Computed values

orthorhombic Sc4C2Se (space group Cmcm); r2SCAN; plasma frequency: 1.86 eV; rms Fermi velocity: 2.42 ×10⁵ m/s; resistivity times mean free path: 36.5 ×10⁻¹⁶ Ω m²; lowest plasma frequency: 1.43 eV; highest plasma frequency: 2.46 eV; resistivity times mean free path along best axis: 21.3 ×10⁻¹⁶ Ω m²
monoclinic Ni3RhZn intermetallic (space group P2_1/m); r2SCAN; plasma frequency: 4.35 eV; rms Fermi velocity: 3.11 ×10⁵ m/s; resistivity times mean free path: 10.4 ×10⁻¹⁶ Ω m²; lowest plasma frequency: 3.92 eV; highest plasma frequency: 4.65 eV; resistivity times mean free path along best axis: 8.65 ×10⁻¹⁶ Ω m²
trigonal zinc nickel selenide ZnNi2Se3 (space group P-3m1); r2SCAN; plasma frequency: 2.67 eV; rms Fermi velocity: 5.30 ×10⁵ m/s; resistivity times mean free path: 38.2 ×10⁻¹⁶ Ω m²; lowest plasma frequency: 2.38 eV; highest plasma frequency: 2.80 eV; resistivity times mean free path along best axis: 33.8 ×10⁻¹⁶ Ω m²
tetragonal LuAu2 intermetallic (space group I4/mmm); r2SCAN; plasma frequency: 5.22 eV; rms Fermi velocity: 8.14 ×10⁵ m/s; resistivity times mean free path: 15.5 ×10⁻¹⁶ Ω m²; lowest plasma frequency: 5.21 eV; highest plasma frequency: 5.25 eV; resistivity times mean free path along best axis: 14.1 ×10⁻¹⁶ Ω m²
Nb2CoPd (space group P4/mmm); r2SCAN; plasma frequency: 5.26 eV; rms Fermi velocity: 4.80 ×10⁵ m/s; resistivity times mean free path: 9.11 ×10⁻¹⁶ Ω m²; lowest plasma frequency: 4.58 eV; highest plasma frequency: 5.57 eV; resistivity times mean free path along best axis: 8.19 ×10⁻¹⁶ Ω m²
cubic Nb6FeAl intermetallic (space group Pm-3); r2SCAN; plasma frequency: 2.97 eV; rms Fermi velocity: 2.73 ×10⁵ m/s; resistivity times mean free path: 16.8 ×10⁻¹⁶ Ω m²
FeRu3Si2 (space group P4/mmm); r2SCAN; plasma frequency: 4.69 eV; rms Fermi velocity: 5.91 ×10⁵ m/s; resistivity times mean free path: 14.9 ×10⁻¹⁶ Ω m²; lowest plasma frequency: 1.94 eV; highest plasma frequency: 5.57 eV; resistivity times mean free path along best axis: 10.5 ×10⁻¹⁶ Ω m²
orthorhombic MnCoAl12 intermetallic (space group Amm2); r2SCAN; plasma frequency: 2.46 eV; rms Fermi velocity: 3.60 ×10⁵ m/s; resistivity times mean free path: 33.4 ×10⁻¹⁶ Ω m²; lowest plasma frequency: 1.58 eV; highest plasma frequency: 3.26 eV; resistivity times mean free path along best axis: 21.0 ×10⁻¹⁶ Ω m²
tetragonal MnFe2 intermetallic (space group I4/mmm); r2SCAN; plasma frequency: 2.51 eV; rms Fermi velocity: 2.21 ×10⁵ m/s; resistivity times mean free path: 21.6 ×10⁻¹⁶ Ω m²; lowest plasma frequency: 1.37 eV; highest plasma frequency: 2.91 eV; resistivity times mean free path along best axis: 15.9 ×10⁻¹⁶ Ω m²
tetragonal YRuAsO (space group P4/nmm); r2SCAN; plasma frequency: 2.80 eV; rms Fermi velocity: 4.58 ×10⁵ m/s; resistivity times mean free path: 29.8 ×10⁻¹⁶ Ω m²; lowest plasma frequency: 0.40 eV; highest plasma frequency: 3.41 eV; resistivity times mean free path along best axis: 20.0 ×10⁻¹⁶ Ω m²
monoclinic silver magnesium chloride Ag2MgCl5 (space group C2/m); r2SCAN+rVV10; plasma frequency: 2.32 eV; rms Fermi velocity: 3.73 ×10⁵ m/s; resistivity times mean free path: 39.1 ×10⁻¹⁶ Ω m²; lowest plasma frequency: 0.28 eV; highest plasma frequency: 3.67 eV; resistivity times mean free path along best axis: 17.2 ×10⁻¹⁶ Ω m²
trigonal Hf2Ni3CuIn2 intermetallic (space group P3m1); r2SCAN; plasma frequency: 3.65 eV; rms Fermi velocity: 4.48 ×10⁵ m/s; resistivity times mean free path: 17.8 ×10⁻¹⁶ Ω m²; lowest plasma frequency: 2.20 eV; highest plasma frequency: 4.19 eV; resistivity times mean free path along best axis: 13.9 ×10⁻¹⁶ Ω m²
tetragonal copper magnesium oxide CuMg7O8 (space group P4/mmm); r2SCAN; plasma frequency: 1.72 eV; rms Fermi velocity: 4.04 ×10⁵ m/s; resistivity times mean free path: 68.7 ×10⁻¹⁶ Ω m²; lowest plasma frequency: 0.19 eV; highest plasma frequency: 2.11 eV; resistivity times mean free path along best axis: 46.0 ×10⁻¹⁶ Ω m²
cubic CaLaZn2 intermetallic (space group Fm-3m); r2SCAN; plasma frequency: 4.62 eV; rms Fermi velocity: 5.39 ×10⁵ m/s; resistivity times mean free path: 13.3 ×10⁻¹⁶ Ω m²
tetragonal Ni2PdGa3 intermetallic (space group P4/mmm); r2SCAN; plasma frequency: 6.82 eV; rms Fermi velocity: 7.77 ×10⁵ m/s; resistivity times mean free path: 8.37 ×10⁻¹⁶ Ω m²; lowest plasma frequency: 6.54 eV; highest plasma frequency: 6.96 eV; resistivity times mean free path along best axis: 7.79 ×10⁻¹⁶ Ω m²
MgTiAuZn (space group F-43m); r2SCAN; plasma frequency: 4.20 eV; rms Fermi velocity: 4.61 ×10⁵ m/s; resistivity times mean free path: 13.4 ×10⁻¹⁶ Ω m²